Computed values

* purple plague (AuAl2) in Fm-3m, Nb substituting for Au, 1 in 8: r2SCAN+rVV10 (remark: doubtful: it includes the strain energy of another functional's geometry) ΔE<sub>sub</sub> 3.35 eV
* BaAu<sub>2</sub>GaAl (100) in #129, 4.6 Å film: HSE06 computed energy gap 0.00 eV
* SrSiO<sub>3</sub> in #33, Sb<sub>Si</sub>, 1 in 8: r²SCAN computed maximum bandgap in the neighbourhood of the Fermi energy 2.343 eV, computed highest occupied to lowest unoccupied eigenvalue gap 1.251 eV
* La<sub>2</sub>ZnGa<sub>3</sub>Al<sub>4</sub> in #115: r²SCAN a-axis lattice constant 4.361 Å, c lattice constant 10.67 Å